With DFT (r2SCAN), we obtain for a (041)-oriented MAB phase Mn2AlB2 surface a surface energy σ of 1.85 J/m².
With DFT (r2SCAN), we obtain for a (001)-oriented Ba1 Mg1 S2 surface (#62) a surface energy σ of 0.57 J/m².
With r2SCAN+rVV10, we obtain for a (110)-oriented Bi1 Pb2 Se4 Tl1 surface (#123) a surface energy σ of 0.35 J/m².
With DFT (r2SCAN), we obtain for a (11-21)-oriented C40 VSi2 surface (#180) a surface energy σ of 2.05 J/m².
With DFT (r2SCAN), we obtain for a (110)-oriented Cs2 F6 Si1 surface (#225) a surface energy σ of 0.19 J/m².
Calculations on a (20-1)-oriented Hf1 La3 Li1 O9 Ti1 surface (#1) with DFT (r2SCAN) yield a surface energy σ of 1.28 J/m².
Calculations on a (101)-oriented Al1 Li1 N4 W2 surface (#58) with DFT (r2SCAN) yield a surface energy σ of 2.74 J/m².
With DFT (r2SCAN), we obtain for a (210)-oriented Ge3 N4 surface (#215) a surface energy σ of 1.78 J/m².
Calculations on a (103)-oriented Ba1 Fe2 Ge2 surface (#139) with DFT (r2SCAN) yield a surface energy σ of 0.84 J/m².
Calculations on a (100)-oriented Mn3 Sc2 Si3 Ti1 surface (#38) with DFT (r2SCAN) yield a surface energy σ of 1.92 J/m².
Calculations on a (0001)-oriented Fe3 Ru1 Y2 surface (#166) with DFT-PBEsol yield a surface energy σ of 2.05 J/m².
Calculations on a (101)-oriented As2 Si1 Sr1 surface (#122) with DFT (r2SCAN) (remark: may be polar) yield a surface energy σ of 0.75 J/m².
Calculations on a (100)-oriented Be1 C1 N2 surface (#7) with DFT (r2SCAN) yield a surface energy σ of 0.62 J/m².
With DFT (r2SCAN), we obtain for a (311)-oriented B6 Ce1 Fe1 Mn1 surface (#55) a surface energy σ of 2.05 J/m².
With DFT (r2SCAN), we obtain for a (101)-oriented As2 Hg1 surface (#92) a surface energy σ of 0.32 J/m².
With DFT (r2SCAN), we obtain for a (101)-oriented B1 Co1 Ni1 surface (#46) a surface energy σ of 2.61 J/m².
Calculations on a (101)-oriented As2 La1 Mn2 Nd1 Te2 surface (#25) with r2SCAN+rVV10 yield a surface energy σ of 0.90 J/m².
Calculations on a (001)-oriented Mn1 O3 Te1 surface (#62) with r2SCAN+U yield a surface energy σ of 0.29 J/m².
With r2SCAN+rVV10, we obtain for a (0001)-oriented Ag1 Hg1 Sb1 Sn1 Sr2 surface (#156) a surface energy σ of 0.89 J/m².
With r2SCAN+rVV10, we obtain for the (201) surface of RbCdInBi2 (P2/m) a surface energy σ of 0.31 J/m².
With DFT (r2SCAN), we obtain for a (120)-oriented Fe2 S8 Si1 Zn3 surface (#7) (remark: perhaps lowered by a distortion) a surface energy σ of 0.56 J/m².
Calculations on a (100)-oriented Co3 F4 O2 surface (#136) with DFT (r2SCAN) yield a surface energy σ of 0.98 J/m².
Calculations on a (0001)-oriented Fe6 V1 W1 surface (#187) with DFT (r2SCAN) yield a surface energy σ of 2.37 J/m².
With DFT (r2SCAN), we obtain for a (110)-oriented B1 Fe1 Mn1 surface (#46) a surface energy σ of 2.39 J/m².
With r2SCAN+rVV10, we obtain for the (103) surface of In2Ge2Te (I41/amd) a surface energy σ of 0.66 J/m².
Calculations on a (101)-oriented Ca3 Pb2 Po6 Sn2 Sr1 Te2 surface (#69) with r2SCAN+rVV10 yield a surface energy σ of 0.50 J/m².
Calculations on a (110)-oriented Cd1 Te2 Zn1 surface (#122) with r2SCAN+rVV10 yield a surface energy σ of 0.40 J/m².
With DFT (r2SCAN), we obtain for a (100)-oriented kesterite-type Cu2ZnGeS4 surface a surface energy σ of 0.75 J/m².
With DFT (r2SCAN), we obtain for a (100)-oriented La2 O3 surface (#62) a surface energy σ of 0.70 J/m².
With DFT (r2SCAN), we obtain for a (103)-oriented B3 Mo5 surface (#140) a surface energy σ of 3.27 J/m².
Calculations on a (0001)-oriented Ga1 Ge2 Te1 surface (#164) with DFT (r2SCAN) yield a surface energy σ of 0.03 J/m².
With r2SCAN+rVV10, we obtain for a (121)-oriented Br2 Co1 surface (#58) a surface energy σ of 0.26 J/m².